Simulation summary

| crystal | system | theory | remark | distance from the projectile to its nearest atom (at 37.7 fs) [Å] | distance from the projectile to its nearest atom (at 53.6 fs) [Å] | distance from the projectile to its nearest atom (at 78.8 fs) [Å] | distance from the projectile to its nearest atom (at 102.8 fs) [Å] | distance from the projectile to its nearest atom (at 144.8 fs) [Å] | distance from the projectile to its nearest atom (at 165.8 fs) [Å] |
|---|---|---|---|---|---|---|---|---|---|
| clean m-HfO₂(1̄11) | one impact of a neutral 25 eV Ar atom, incidence: normal, impact parameters: 0.83 Å (O, 1.0 Å deep) and 1.46 Å (Hf, 1.5 Å deep), slab temperature: 0 K, depth origin: topmost host atom, positive downward | r2SCAN molecular dynamics | one trajectory, not a mean | 1.81 | 1.97 | 2.65 | 3.15 | 3.34 | 3.69 |